{"compound": "bare Co(0001) slab", "system": "reaction HfCp(OMe)3 → Hf(OMe)3* + C5H5* (HfCp(OMe)3 = (cyclopentadienyl)trimethoxohafnium), cell footprint 0.84 nm²", "method": "r²SCAN+rVV10", "remark": "not checked against measurements", "reaction energy (from the separated reactants to the adsorbed products, with the surface annealed) [eV]": -2.59}
{"compound": "the reaction SiH2N(CH3)2* → N(CH3)2* + SiH2* on Si-terminated hexagonal MoSi2(10-11)", "method": "r²SCAN+rVV10//rev-vdW-DF2", "remark": "not checked against measurements; the surface itself rearranges", "reaction energy (each species adsorbed separately) [eV]": -0.05}
{"compound": "peroxide O-O bond arising from self-trapping of holes (net charge +2) in amorphous In-Ga-Zn-O with [In]:[Ga]:[Zn] = 1:3:6", "system": "residing within a few Å of oxygen at the upper edge of the valence band, initially 1.96, 1.96, 2.02 and 2.04 Å from its bonded zinc atoms", "method": "DD-PBE0", "remark": "a learned potential made the glass; not checked against measurements, and a related check on crystals missed; a single hole may be bound too weakly; one site in one model; a lower form of another sort isn't counted", "effective correlation energy U [eV]": -0.98}
{"compound": "gaseous PdH2⁻", "system": "doublet, anion of: palladium dihydride", "method": "ωB97X-D3(BJ)", "harmonic wavenumber (mode 1 of 4 in ascending order) [cm-1]": 663, "harmonic wavenumber (mode 2 of 4 in ascending order) [cm-1]": 663, "harmonic wavenumber (mode 3 of 4 in ascending order) [cm-1]": 1238, "harmonic wavenumber (mode 4 of 4 in ascending order) [cm-1]": 1621}
{"compound": "nickel interstitial in amorphous SiO2", "system": "charge 0 e, most stable site in each amorphous cell, cell-averaged", "method": "HSE06 on r²SCAN geometries", "remark": "not checked against measurements; a learned potential made the glass", "solution energy (against a free Ni atom) [eV]": -0.70}
{"compound": "gas-phase dissociative ionization e⁻ + Fe(C2Me2)(CO)3 → Fe(CO)3 + MeC≡CMe⁺ + 2 e⁻", "system": "C2Me2: 2-butyne", "method": "PBE0-D3(BJ)//ωB97X-D3(BJ)", "remark": "not checked against measurements; the double hybrid and the other functionals disagree", "thermochemical threshold energy at 0 K [eV]": 10.83}
{"compound": "N5Ta4", "space_group": "I4/m", "method": "rev-vdW-DF2", "remark": "not checked against measurements", "harmonic enthalpy of formation at 298 K (from solid Ta and N2 gas at 1 bar) [eV/atom]": -1.235}
{"compound": "a-SiO2 (4.1 OH/nm²)", "system": "band of the Hf-N stretch of N bonded to two C and Hf (mixed with the skeletal bend at N bonded to two C and Hf; one mode per cell) at the reacting site after the step O-H* + O-Hf(C5H5)(NMe2)2* → (O)2Hf(C5H5)(NMe2)* + HNMe2 (earlier: HfCp(NMe2)3 binds at O-H and loses NMe2 as HNMe2), cell covering 1.5 square nanometres", "method": "rev-vdW-DF2", "remark": "such values missed their lab check in r2SCAN+rVV10; one small patch, and a learned potential made the glass; the product may have lower forms; less sure, as it couples to atoms that were held", "harmonic wavenumber [cm-1]": 502}
{"compound": "a 4-atom Cu cluster on Si(100)-(2×1), with one Cl on each dimer atom", "system": "lowest heaped or upright form", "method": "r²SCAN+rVV10", "remark": "an atom lies within the surface", "shortest Cu-Cu distance within the cluster [Å]": 2.38, "shortest distance to a surface Cl atom [Å]": 2.26, "net Bader charge on the cluster [e]": 0.33, "net Hirshfeld spin moment on the cluster [μB]": 0.0, "adhesion energy against the free cluster frozen in this shape (positive if bound) [eV]": 5.46}
{"compound": "As2Se3", "space_group": "C2/m", "system": "Ta(i) center", "method": "DD-RSH-CAM", "remark": "a lower state may be missing; the guest may have taken a host atom's site; spin-orbit coupling matters here, and is left out; less sure for a partly filled d or f shell; this method missed its lab check", "transition level above valence band (+3/-1) [eV]": 0.68, "transition level below conduction band (+3/-1) [eV]": 0.26}
{"compound": "an isolated pair of neutral Tc and I atoms", "system": "lowest electronic state found, positive if the I end is positive", "method": "scalar-relativistic r²SCAN", "dipole moment (1.4 Å apart) [D]": 0.46, "dipole moment (1.5 Å apart) [D]": -0.32, "dipole moment (1.6 Å apart) [D]": -0.55, "dipole moment (1.8 Å apart) [D]": -1.58, "dipole moment (2 Å apart) [D]": -1.97, "dipole moment (2.2 Å apart) [D]": -2.53}
{"compound": "intermediate minimum on the potential energy surface for the gas-phase ligand exchange MoO2Br2 + Al(CH3)2Cl → MoO2BrCl + Al(CH3)2Br", "system": "2S+1 = 1, both reactant-side and product-side bonds present", "method": "ωB97M-V//ωB97X-D3(BJ)", "remark": "not checked against measurements", "enthalpy at 298 K relative to the separated reactants [kJ/mol]": -44.8}
{"compound": "parallel bilayer of boron phosphide on WS2 in AbA Ca stacking", "system": "atomic planes listed from the bottom, A/B/C for anions, layers strained to share one in-plane unit cell", "method": "optB86b-vdW", "remark": "not checked against measurements", "valence band maximum relative to the vacuum above [eV]": -5.264, "conduction band minimum relative to the vacuum above [eV]": -4.328}
{"compound": "aqueous [TeO(OH)5]⁻", "system": "octahedral, singlet", "method": "B3LYP-D4/C-PCM with no outer waters", "O-H bond length of the most positive H [Å]": 0.974, "zero-point energy [kJ/mol]": 181.6, "coordination number of Te": 6}
{"compound": "intermediate minimum along the reaction coordinate for Ge–O scission by HCl in the water-solvated SiGe model cluster GeH2(SiH3)-OH", "system": "3 further explicit waters, etchant at 1 mol/L, its parts already together, associative path; at this point: adduct", "method": "ωB97M-V/SMD//B3LYP-D4", "Ge-O Wiberg bond order (bond to the leaving group)": 0.23, "intrinsic atomic orbital charge on the central Ge [e]": 0.48, "intrinsic atomic orbital charge on the leaving O [e]": -0.74, "Ge-Cl Wiberg bond order (new bond)": 0.57}
{"compound": "gaseous CF2BrI", "system": "name: bromodifluoroiodomethane", "method": "ωB97M-V//ωB97X-D3(BJ)", "change in the cation's energy on relaxing from the neutral's geometry [eV]": -0.29, "change in the anion's energy on relaxing from the neutral's geometry [eV]": -1.12}
{"compound": "reaction RuCl2(CO)3(g) + 3 [Al(CH3)2Cl]2(g) → RuAl2(s) + 4 Al(CH3)Cl2(g) + 3 CO(g) + 8 CH3(g)", "method": "rev-vdW-DF2", "remark": "this method missed its lab check, putting depositions too far uphill", "electronic reaction energy [eV]": 16.70, "reaction free energy with each gas at 1 bar (200 °C) [eV]": 7.95, "reaction free energy with each gas at 1 bar (300 °C) [eV]": 6.36, "reaction free energy with each gas at 1 bar (400 °C) [eV]": 4.78}
{"compound": "bare (0001) surface of α-Al2O3", "system": "etch step *AlCl + HCl(g) → *AlCl-Cl + H (on 1 O) (HCl splitting its H-Cl bond; once the site has reacted with 1 HCl), simulation cell with a 1.37 nm² cross-section parallel to the surface", "method": "HSE06-D3(BJ)//r²SCAN+rVV10", "remark": "not checked against measurements", "adsorption energy before reaction (negative if bound) [eV]": -0.92, "reaction energy (from the separated reactants to the product) [eV]": -0.41}
{"compound": "dicobalt hexacarbonyl tert-butylacetylene adsorbed on Ge(100)-(2×1), with one H on each dimer atom", "system": "coverage 0.78 × 10¹⁴ cm⁻², molecular state", "method": "r²SCAN+rVV10", "deformation energy of the surface [eV]": 0.01, "deformation energy of the adsorbate [eV]": 0.01, "interaction energy of the deformed adsorbate and surface [eV]": -0.65, "nonlocal dispersion term of the adsorption energy [eV]": -0.54}
{"compound": "MgZn2-type Re2Zr", "system": "r2SCAN-relaxed structure", "method": "r²SCAN + spin-orbit coupling + Boltzmann transport with a constant mean free path", "remark": "the same calculation in r2SCAN missed its lab check", "apparent carrier density from the size of the mean Hall coefficient at 295 K [×10²² cm⁻³]": 13.3, "Hall mobility at 295 K per nm of mean free path [cm²/(V s)]": 0.351}
{"compound": "isolated neutral Cr–Kr diatomic system", "system": "lowest state found, classical two-body scattering using the repulsive portion of V(R), COM collision energy", "method": "scalar-relativistic ωB97M-V", "remark": "not checked against measurements", "momentum-transfer cross section (at 100 eV) [Å²]": 4.06, "momentum-transfer cross section (at 300 eV) [Å²]": 2.45, "momentum-transfer cross section (at 1000 eV) [Å²]": 1.28, "momentum-transfer cross section (at 3000 eV) [Å²]": 0.626}
{"compound": "reduced-density amorphous InGaZnO4 (ρ = 5.24 g cm⁻³)", "system": "Ga atom (bonded to 4 O at 1.82 to 1.85 Å), quenched sample no. 2, free of defects", "method": "LAK on r²SCAN geometries", "remark": "such values missed their lab check; a learned potential made the glass", "quadrupole coupling C_Q of ⁷¹Ga [MHz]": -6.2}
{"compound": "the gas-phase reaction Al(CH3CH(CH3)O)(CH3)2 + SiH(OSiH3)3 → AlH(CH3CH(CH3)O)(CH3) + Si(CH3)(OSiH3)3", "system": "second reactant: a molecular model of a hydride; surface modeled: silica", "method": "ωB97M-V//ωB97X-D3(BJ)", "Eckart tunneling factor at the highest transition state (100 °C)": 1, "Eckart tunneling factor at the highest transition state (200 °C)": 1, "Eckart tunneling factor at the highest transition state (300 °C)": 1, "Eckart tunneling factor at the highest transition state (400 °C)": 1}
{"compound": "the reactant complex of the gas-phase ligand exchange SiCl(CH3)3 + Al(CH3)3 → Si(CH3)4 + Al(CH3)2Cl", "system": "singlet", "method": "ωB97M-V//ωB97X-D3(BJ)", "remark": "not checked against measurements", "enthalpy at 298 K relative to the separated reactants [kJ/mol]": -36.2}
{"compound": "anatase TiO2 supercell of 8 formula units with 1 Be and 2 Sb substituting for Ti", "system": "lowest in energy of the arrangements tried, cell shape and volume relaxed, space group P1, parent anatase cell axes with a ≤ b", "method": "LDA", "remark": "not checked against measurements; includes local shifts around the defects", "mean polar displacement of Ti along a [Å]": 0.020, "mean polar displacement of Ti along b [Å]": 0.001, "mean polar displacement of Ti along c [Å]": 0.047, "ionic polarization from formal charges [μC/cm²]": 15.1}
{"compound": "a-In–Ga–Zn–O with cation ratio In:Ga:Zn = 5:1:6", "system": "O atom (bonded to 2 In and 1 Zn; 2.49 Å from the defect) at an O vacancy holding one H (charge +1; as H on metal; the missing O was bonded to 3 In; nearest metals In at 2.1 Å, In at 2.3 Å, In at 2.6 Å, In at 2.9 Å and In at 3.3 Å)", "method": "LAK on r²SCAN geometries", "remark": "such values missed their lab check; a learned potential made the glass", "quadrupole coupling C_Q of ¹⁷O [MHz]": -4.68}
{"compound": "freestanding anatase (I41/amd) TiO2 (101) slab with 4 cation layers", "system": "2×1 cell, with 2 × (O replaced by 2 F) on each face per 39 Å² cell", "method": "r²SCAN+rVV10", "remark": "not checked against measurements", "change from the bulk in the spacing between cation layers 1 and 2 (counted from the surface, mean of both faces) [%]": 0.7, "change from the bulk in the spacing between cation layers 2 and 3 (counted from the surface, mean of both faces) [%]": 0.4}
{"compound": "the gas-phase ion-pair formation e⁻ + GeCl(NMe2) → Ge(NMe2)⁺ + Cl⁻ + e⁻", "method": "PBE0-D3(BJ)//ωB97X-D3(BJ)", "remark": "not checked against measurements", "thermochemical threshold energy at 0 K [eV]": 7.17}
{"compound": "clean Si-Co-Si trilayer-terminated CoSi2(111)", "system": "N atom (bonded to 2 C and Si, and to Si of the surface; one of 2 alike) of intact adsorbed SiH(NMe2)3, coverage = 0.91/nm2", "method": "r²SCAN ΔSCF on r²SCAN+rVV10 geometries", "remark": "its lab check passed, but had no case like this; at best metastable, as a reacted form is lower; the hole is probably overscreened in this small cell", "core-level N 1s binding energy (from the Fermi level, calibrated to one measured line) [eV]": 400.16}
{"compound": "the reaction Ru(CH2CHCHCH2)(PhEt)(g) + 12 NH3(g) → Ru(s) + 12 HCN(g) + 20 H2(g)", "system": "PhEt: ethylbenzene", "method": "r²SCAN+rVV10//rev-vdW-DF2", "remark": "this method missed its lab check, putting depositions too far uphill", "electronic reaction energy [eV]": 28.42, "reaction free energy with each gas at 1 bar (200 °C) [eV]": 11.63, "reaction free energy with each gas at 1 bar (300 °C) [eV]": 9.09, "reaction free energy with each gas at 1 bar (400 °C) [eV]": 6.50}
{"compound": "O vacancy in a stack of amorphous HfO2 and amorphous SiO2 between TiN(001) electrodes with 1.7 more O per nm²", "system": "4.5 Å from the electrode's outer plane at interface 1 (with the amorphous HfO2), in the amorphous HfO2, at a site bonded to 3 Hf, 8.6×10¹³ per cm²", "method": "LAK", "remark": "one site in one model; only metastable here; not checked against measurements", "formation energy at the electrode's Fermi level (against O2 molecules) [eV]": 6.75, "scavenging energy to move this site's O into the electrode (negative if favourable) (between the electrode's inner atoms) [eV]": 8.48, "scavenging energy to move this site's O into the electrode (negative if favourable) (in a vacancy of N that the electrode already has) [eV]": 2.26, "energy to move this site's O to the nearer interface (negative if favourable) [eV]": 1.74}
{"compound": "alpha-GeTe", "space_group": "R3m", "system": "Ta on Ge's site", "method": "r²SCAN+rVV10", "distance from the Ta atom to its nearest neighbour, Te (charge +3) [Å]": 2.63, "displacement of the Ta atom from the lattice site (charge +3) [Å]": 2.73, "distance from the Ta atom to its nearest neighbour, Te (charge +2) [Å]": 2.69, "displacement of the Ta atom from the lattice site (charge +2) [Å]": 2.76, "distance from the Ta atom to its nearest neighbour, Ge (charge +1) [Å]": 2.71, "displacement of the Ta atom from the lattice site (charge +1) [Å]": 2.74}